Simulation summary

Crystal & Space group & Case & Functional & Remark & Result \\
\hline
potassium permanganate & Pnma & electrons in the conduction band & HSE06 with spin–orbit coupling & The electrons are so heavy that they may hop rather than move in bands, which the calculation assumes & thermopower S with 1e+18 carriers/cm³ at 300 K -766 uV/K; thermopower S with 1e+19 carriers/cm³ at 300 K -567 uV/K; thermopower S with 1e+20 carriers/cm³ at 300 K -370 uV/K; thermopower S with 1e+21 carriers/cm³ at 300 K -177 uV/K \\
K$_2$YF$_5$ & Pnma & p-type carriers & HSE06 with spin–orbit coupling & The holes are so heavy that they may hop rather than move in bands, which the calculation assumes & thermopower S with 1e+18 carriers/cm³ at 300 K 786 uV/K; thermopower S with 1e+19 carriers/cm³ at 300 K 588 uV/K; thermopower S with 1e+20 carriers/cm³ at 300 K 389 uV/K; thermopower S with 1e+21 carriers/cm³ at 300 K 188 uV/K \\
cubic double perovskite Sr$_2$GaSbO$_6$ & - & electron transport & HSE06 with spin–orbit coupling & - & thermopower S with 1e+18 carriers/cm³ at 300 K -309 uV/K; thermopower S with 1e+19 carriers/cm³ at 300 K -132 uV/K; thermopower S with 1e+20 carriers/cm³ at 300 K -34 uV/K \\
Ag$_2$SnSe$_3$ & Imm2 & electron transport & r²SCAN with spin–orbit coupling & The undoped crystal's own electrons and holes change the coefficient by 10 μV/K or more up to 10¹⁹ per cm³ at 300 K, up to 10²⁰ at 600 K and up to 10²⁰ at 900 K, and the second set's often at heavier doping and lower temperature too. Those values hang on the overlap, and on giving electrons and holes the same relaxation time. r2SCAN can close a real gap & thermopower S with 1e+18 carriers/cm³ at 300 K -2 uV/K; thermopower S with 1e+19 carriers/cm³ at 300 K -29 uV/K; thermopower S with 1e+20 carriers/cm³ at 300 K -69 uV/K; thermopower S with 1e+21 carriers/cm³ at 300 K -25 uV/K \\
AgZn2GaO4 & I-42m & electrons & r²SCAN with spin–orbit coupling & The undoped crystal's own electrons and holes change the coefficient by 10 μV/K or more up to 10¹⁸ per cm³ at 600 K and up to 10¹⁹ at 900 K, and the second set's often at heavier doping and lower temperature too. Those values hang on the gap, and on giving electrons and holes the same relaxation time. r2SCAN usually makes a gap too narrow. HSE06 gives these bands a gap of 1.60 eV & thermopower S with 1e+18 carriers/cm³ at 300 K -280 uV/K; thermopower S with 1e+19 carriers/cm³ at 300 K -113 uV/K; thermopower S with 1e+20 carriers/cm³ at 300 K -32 uV/K \\
LiSi$_2$B & P4$_2$/nmc & electron transport & HSE06 with spin–orbit coupling & - & thermopower S with 1e+18 carriers/cm³ at 300 K -616 uV/K; thermopower S with 1e+19 carriers/cm³ at 300 K -419 uV/K; thermopower S with 1e+20 carriers/cm³ at 300 K -232 uV/K; thermopower S with 1e+21 carriers/cm³ at 300 K -95 uV/K \\
CH$_4$CsN$_3$ & Pnma & p-type carriers & HSE06 with spin–orbit coupling & - & thermopower S with 1e+18 carriers/cm³ at 300 K 651 uV/K; thermopower S with 1e+19 carriers/cm³ at 300 K 453 uV/K; thermopower S with 1e+20 carriers/cm³ at 300 K 258 uV/K; thermopower S with 1e+21 carriers/cm³ at 300 K 91 uV/K \\
Ba3LaScS6 & R-3c & holes & r²SCAN with spin–orbit coupling & - & thermopower S with 1e+18 carriers/cm³ at 300 K 647 uV/K; thermopower S with 1e+19 carriers/cm³ at 300 K 450 uV/K; thermopower S with 1e+20 carriers/cm³ at 300 K 263 uV/K; thermopower S with 1e+21 carriers/cm³ at 300 K 112 uV/K \\